With GGA-PBE, we obtain for MnGa2Al (Fm-3m) (on the lattice of MnPt2Al) a magnetic moment of 0.88 μB/atom.